First-principles data

Li4SrBi2 (No. 166), (11-20) face, 9.5 Å film | DFT-r2SCAN | theoretical smallest direct gap: 1.113 eV